formula & symmetry & case & functional & remark & result \\
\hline
Hf$_2$ZrTiO$_8$ & P$\bar{4}$2m & -0.75% strain applied along the [100] axis & PET-OMAD-S (machine-learned potential) & - & E$_{strained}$ − E$_{unstrained}$ 0.526 meV/atom; uniaxial stress σ (positive in tension) -2.227 GPa \\
InScAl2O6 & P21/c & - & PBE0+D3(BJ) & - & computed direct gap E$_g$,dir 4.993 eV \\
Sc2AlN3 & Immm & - & LDA & doubtful: it includes the strain energy of another functional's geometry & E$_f$ -1.95 eV per atom \\
K$_2$HgF$_2$Cl$_2$ & I4/mmm & - & vdW-DF2 & - & mean atomic volume 29.5 Å3/atom \\